We ran PBEsol on r2SCAN+rVV10 geometries on a Pca2_1 ZrO2 (011) slab in vacuum (8 cation layers) (polar c axis, coverage of 3 HCl per 38 Å² on each face) (remark: not checked against measurements; includes the effect of the field from its faces' net charge; it may have no barrier to the lower form; rough, as the bare film leaves this phase; only metastable) and found that its energy change from the bare film (per HCl taken up, negative if favorable) is -0.981 eV. When a Pca2_1 HfO2 (011) slab in vacuum (8 cation layers) (polar axis c, with 1 × (O²⁻ added on the positive face and O²⁻ taken off on the negative face) per 37 Å² cell) is calculated with PBEsol on r2SCAN+rVV10 geometries (remark: not checked against measurements; includes the effect of the field from its faces' net charge; it may have no barrier to the lower form; rough, as the bare film leaves this phase; only metastable), the energy change from the bare film (per pair of charges put on the faces, negative if favorable) is 1.883 eV. We ran PBEsol on r2SCAN+rVV10 geometries on a free-standing (001) film of 8 cation layers cut from polar orthorhombic (Pca21) Hf0.5Zr0.5O2 (polar axis c, Hf and Zr in alternate planes, with 1 × (F⁻ added on the positive face and O replaced by F on the negative face) per 26 Å² cell) (remark: not checked against measurements; rough, as the bare film leaves this phase) and found that its energy change from the bare film (per pair of charges put on the faces, taking up HF and giving off H2O, negative if favorable) is -1.977 eV. We ran r2SCAN on r2SCAN+rVV10 geometries on a free-standing wurtzite (P6_3mc) GaN(0001) slab with 3 cation layers (2×2 cell, with 1 × (N³⁻ added on the positive face and N³⁻ taken off on the negative face) per 35 Å² cell) (remark: not checked against measurements; unsure, as the film's gap is nearly or fully closed in r2SCAN+rVV10; rough, as the bare film leaves this phase) and found that its energy change from the bare film (per pair of charges put on the faces, negative if favorable) is 3.708 eV.